Simulation summary

| Compound | Space group | System | Theory | Calculated energy gap [eV] |
|---|---|---|---|---|
| Hg2MgSeTe2 | Imm2 | - | r²SCAN | 0.36 |
| CuO2Sn | P4mm | under biaxial strain of +3% in the (001) plane | LDA | 0.00 |